* Al2SbAs [#115], Mo interstitial defect, alloy with an ordered atomic arrangement: r²SCAN+rVV10 Q_Bader(Mo), q = +2 0.24 e, Q_Bader(Mo), q = +1 -0.07 e, Q_Bader(Mo), q = 0 -0.41 e
* zinc-blende ZnS [F-43m], interstitial Mo: r2SCAN Q_Bader(Mo), q = +3 1.32 e, Q_Bader(Mo), q = +2 1.05 e, Q_Bader(Mo), q = +1 0.78 e, Q_Bader(Mo), q = 0 0.54 e